Simulation summary

r2SCAN meta-GGA predicts that Ta substituting for Mo in A15 Mo3Sn (space group Pm-3n) (1 in 24) has a substitutional energy of -0.4 eV.
r2SCAN+SOC predicts that Ta incorporated on the Nb sublattice (Ta_Nb) in intermetallic NbMo5 (space group C2/m, #12) (1-in-6 replacement) (remark: doubtful: it includes the strain energy of another functional's geometry) has a substitutional energy of -0.2 eV.
TM gives Ge incorporated on the Bi sublattice (Ge_Bi) (site 2 of 2) in CuBi4Te7 (copper bismuth telluride) (space group P-3m1, #164) (1-in-12 replacement) (remark: doubtful: it includes the strain energy of another functional's geometry) a substitutional energy of 0.7 eV.
DFT (PBEsol) gives Si incorporated on the As sublattice (Si_As) (next to 1 Al and 3 Ga) in ordered Ga0.6Al0.4As0.6Sb0.4 (space group Cm, #8) (1-in-9 replacement) (remark: doubtful) a substitutional energy of 1.2 eV.
DFT (PBEsol) gives Cd substituting for Ga (9-fold site) in YPd6Ga4 (space group P-6m2) (1 in 12) a substitutional energy of 1.6 eV.
PET-OMAD-S (machine-learned potential) predicts that Y incorporated on the Ba sublattice (Y_Ba) (14-fold site) in intermetallic Ba5Ga5Sn (space group P-6m2, #187) (1-in-15 replacement) has a substitutional energy of 0.1 eV.
MACE-MPA-0 (machine-learned potential) gives Ag incorporated on the Hg sublattice (Ag_Hg) in SrHgO2 (strontium mercury oxide) (space group R-3m, #166) (1-in-7 replacement) a substitutional energy of 0.6 eV.
r2SCAN meta-GGA predicts that Ga incorporated on the Zn sublattice (Ga_Zn) in CsAuZnTe2 (cesium gold zinc telluride) (space group C2/m, #12) (1-in-6 replacement) has a substitutional energy of 1.0 eV.
r2SCAN meta-GGA gives Mo incorporated on the Al sublattice (Mo_Al) in orthorhombic perovskite scandium aluminate (1-in-8 replacement) a substitutional energy of 5.0 eV.
r2SCAN meta-GGA predicts that vanadium incorporated on the Sc sublattice (site 1 of 2) in scandium(III) sulfide (space group Fddd, #70) (1-in-16 replacement) has a substitutional energy of 2.8 eV.
r2SCAN+SOC predicts that Ga incorporated on the Ge sublattice (Ga_Ge) in Y3Al4Ge2 (yttrium aluminum germanide) (space group P31m, #157) (1-in-6 replacement) (remark: doubtful: it includes the strain energy of another functional's geometry) has a substitutional energy of 0.2 eV.
PET-OMat-S (machine-learned potential) gives Sb incorporated on the Mo sublattice (Sb_Mo) in ordered W0.5Mo0.5STe (space group P2_1/m, #11) (1-in-4 replacement) (remark: doubtful: it includes the strain energy of another functional's geometry) a substitutional energy of 3.7 eV.
DFT (PBEsol) gives Zr substituting for Ti (8-fold site) in Ti5Rh3 (space group P63/mcm) (1 in 20) a substitutional energy of 0.5 eV.
r2SCAN meta-GGA predicts that Cr incorporated on the Cu sublattice (Cr_Cu) (site 1 of 2) in kesterite CZTSe (1-in-8 replacement) has a substitutional energy of 0.2 eV.
PET-MAD-S 1.6 (machine-learned potential) gives Pd incorporated on the Al sublattice (Pd_Al) (site 1 of 2) in D022 vanadium trialuminide (1-in-27 replacement) a substitutional energy of 0.3 eV.
r2SCAN meta-GGA gives W substituting for Ti in Ti2NbTa2C5 (space group R-3m) (1 in 8) a substitutional energy of 2.0 eV.
r2SCAN+D3(BJ)-ATM gives Mg incorporated on the In sublattice (Mg_In) (6-fold site) in intermetallic Sr2In (space group P31m, #157) (1-in-9 replacement) a substitutional energy of 1.5 eV.
DFT (PBEsol) gives Ge substituting for Al in La2Ir4AlSn3 (space group P-4m2) (1 in 4) a substitutional energy of 0.2 eV.
r2SCAN+SOC gives Ti substituting for Ta (site 1 of 2) in HfTa2MoC3 (space group R3m) (1 in 8) (remark: doubtful: it includes the strain energy of another functional's geometry) a substitutional energy of -0.5 eV.
r2SCAN+SOC predicts that Sn substituting for Ta in TaW2Mo3 (space group P4/mmm) (1 in 4) (remark: doubtful: it includes the strain energy of another functional's geometry) has a substitutional energy of 1.3 eV.
r2SCAN meta-GGA predicts that Al incorporated on the Cu sublattice (Al_Cu) in 3R-ScCuO2 (1-in-7 replacement) has a substitutional energy of -0.7 eV.
r2SCAN meta-GGA gives Nb substituting for W in Sr2CaWN4 (space group Pmn21) (1 in 4) (remark: doubtful) a substitutional energy of 1.1 eV.
PET-OMAD-S (machine-learned potential) gives Al incorporated on the Cu sublattice (Al_Cu) in stannite Cu2HgSnS4 (1-in-8 replacement) a substitutional energy of -0.4 eV.
PBEsol+D3 gives Na substituting for Cd in Cu2CdSiS4 (space group Pmn21) (1 in 4) (remark: doubtful: it includes the strain energy of another functional's geometry) a substitutional energy of -0.5 eV.